DFT results

tetragonal Y2RhAl4Ge2 (I4/mmm, No. 139), (100) surface, 8.3 Å slab by r2SCAN+SOC → N(E) within ~0.2 eV of E_F 0.466 states/eV per atom
trigonal Mg6PtAg2 (P-3m1, No. 164), (10-10) surface, 8.1 Å slab by DFT (PBEsol) (remark: doubtful: the cells may differ in a second way, such as a distortion that only some of them made, so their differences needn't come from the stated change) → N(E) within ~0.2 eV of E_F 0.437 states/eV per atom
YRh2B2C, (100) thin film, approximately 8 Å thick, with Ir on the outermost Rh sites by SG4 → N(E) within ~0.2 eV of E_F 0.387 states/eV per atom
orthorhombic RhPtGe2 (Pmn21, No. 31), (010) surface, 16.6 Å slab by DFT-LDA → N(E) within ~0.2 eV of E_F 0.429 states/eV per atom
CsCl-type LuCd (Pm-3m, No. 221), (110) surface, 7.7 Å slab by DFT (PBEsol) → N(E) within ~0.2 eV of E_F 0.930 states/eV per atom
hexagonal PdNi5 (P-6m2, No. 187), (11-20) surface, 5.1 Å slab by DFT (PBEsol) → N(E) within ~0.2 eV of E_F 1.821 states/eV per atom, electron spin polarization in an energy window around E_F -81.24 %, largest local magnetic moment (spin contribution) 0.839 μB
tetragonal VCo4Ga3 (I4/mmm, No. 139) by DFT (PBEsol) → N(E) within ~0.2 eV of E_F 0.494 states/eV per atom, electron spin polarization in an energy window around E_F 60.08 %, Voigt–Reuss–Hill shear modulus 84.97 GPa, VRH-averaged elastic modulus E 224.6 GPa, elastic tensor component C11 347.1 GPa, elastic tensor component C12 108.3 GPa
TiTe2 (P63mc), sheet, 3 layers by DFT-LDA → N(E) within ~0.2 eV of E_F 0.495 states/eV per atom